bixbyite In2O3 (Ia-3), Mg on In's site next to a vacancy of In, charge 0, spin 1, on the In site with 6 O at a mean 2.18 Å and the In site with 6 O at a mean 2.19 Å, about C1 symmetry, nucleus: O with 1 O at 1.21 Å, with the most spin by PBEsol on HSE06 geometries → ¹⁷O isotropic hyperfine coupling constant -16.8 MHz, anisotropic part b of the ¹⁷O hyperfine interaction (A∥ = a_iso + 2b) 39.6 MHz, C_Q(¹⁷O) -9.34 MHz, Voronoi atomic spin population ρ 0.883 electrons